* W3MoS2Te6 [#25], Sb atom occupying a W lattice site (Sb(W)) (site 3 of 3), site fraction 1/6: r²SCAN (remark: doubtful: it includes the strain energy of another functional's geometry) substitution energy 2.84 eV